* gas-phase protolysis WH2Cp2 + CH3SH → WH(CH3S)Cp2 + H2: r2SCAN-D4//ωB97X-D3(BJ) (remark: the same calculation in ωB97M-V missed its lab check on transition metals' reaction enthalpies) enthalpy change of the reaction at 298 K -31.6 kJ/mol
* Zn_Al at the 180° domain wall parallel to (10-10) in hexagonal wurtzite AlN, zigzag IDB* wall, defect charge q = -1, A_wall = 185 Å² per defect, flat-wall switching path: PBEsol on r2SCAN+rVV10 geometries (remark: not checked against measurements) barrier to domain-wall motion in the defect-free reference, same wall area 5.594 eV
* a-InGaZnO4 (cooling rate 270 K/ps), O atom (neighbours Ga at 1.83 Å (which has 3 O), In at 2.05 Å (4 O), In at 2.15 Å (6 O); 3.7 Å from the defect) at an O vacancy holding one H (charge 0; as H on metal; the missing O was bonded to 2 In and 1 Ga; nearest metals In at 2.0 Å, In at 2.1 Å, Ga at 2.2 Å, Ga at 3.4 Å and In at 3.5 Å): HSE06 on r2SCAN geometries (remark: not checked against measurements; a learned potential made the glass; the structure isn't a minimum in HSE06; this form is never the stable one in HSE06) A_iso(¹⁷O) -44.0 MHz, smallest-magnitude principal component of the oxygen-17 hyperfine interaction -29.6 MHz, intermediate-magnitude principal value of the ¹⁷O hyperfine tensor -30.1 MHz, principal value of A(¹⁷O) with the largest magnitude -72.3 MHz
* α-quartz SiO2(10-10) (vicinal silanol density 7.6 nm⁻²), C atom (in C2H8N, which has no bond to the surface; bonded to 3 H and N; one of 2 alike) of reacted HNMe2 (turned into C2H8N (with H from the slab, with no bond to the surface)), coverage 0.76 × 10¹⁴ cm⁻²: r2SCAN ΔSCF on r2SCAN+rVV10 geometries (remark: not checked against measurements; other products may be lower) C 1s binding-energy shift relative to gas-phase HNMe2 (C bonded to 3 H and N) 1.20 eV, initial-state part of the C 1s shift (relative to C bonded to 3 H and N in gaseous HNMe2) 1.96 eV, final-state (screening) part of the C 1s shift (relative to C bonded to 3 H and N in gaseous HNMe2) -0.76 eV
* adsorbed AlClI2 → adsorbed AlI2 + adsorbed Cl on θ-CuAl2(101) with Al/Cu termination: harmonic transition-state theory on optB88-vdW//rev-vdW-DF2 (remark: the same calculation in rev-vdW-DF2 missed its lab check on barriers) log10 k_fwd (s⁻¹) at 200 °C 11.0, log10 k_fwd (s⁻¹) at 300 °C 11.2, log10 k_fwd (s⁻¹) at 400 °C 11.4, log10(k_rev/s⁻¹) at 300 °C, per site at unit coverages 12.3, log10 of the reactive sticking probability at 300 °C 0.0
* Ir (Fm-3m), oxygen-sulfur complex with each atom occupying its own iridium vacancy in an off-centre position, 108-atom supercell, d(O–S) = 2.92 Å, site separation 2.72 Å, no common host neighbours, O coordinated by 3 Ir, S by 4 Ir: r2SCAN meta-GGA nearest S–Ir separation 2.30 angstrom, distance of the sulfur atom from its nominal lattice position 0.63 angstrom
* amorphous In-Ga-Zn-O (In:Ga:Zn = 2:1:3), Zn atom (bonded to 4 O; 3.22 Å from the defect) at an O vacancy holding one H (charge -1; as H on metal; the missing O was bonded to 2 In and 2 Zn; nearest metals Zn at 1.5 Å, In at 1.7 Å, Zn at 2.1 Å, In at 2.5 Å and In at 3.5 Å): r2SCAN meta-GGA (remark: such values missed their lab check; a learned potential made the glass; it may ionize in a larger cell; metals trap two of the electrons, and in HSE06 such forms are almost never as stable as charge +1) C_Q (e²qQ/h) of ⁶⁷Zn 25.0 MHz, electric-field-gradient (EFG) asymmetry η 0.86
* amorphous In-Ga-Zn oxide (In:Ga:Zn = 3:2:1), metal with a share of the trapped electrons at an O vacancy (charge 0): HSE06 on r2SCAN geometries (remark: such values missed their lab check; a learned potential made the glass) zinc-67 quadrupolar coupling magnitude C_Q averaged across 5 sites where the atom is zinc 21.4 MHz, 5-site minimum of the magnitude of C_Q = eQV_zz/h for Zn-67 where the atom in question is Zn 11.5 MHz, highest absolute value of C_Q(⁶⁷Zn) across 5 Zn-occupied sites 28.3 MHz, 1σ spread in the magnitude of C_Q(⁶⁷Zn) across 5 Zn sites 6.4 MHz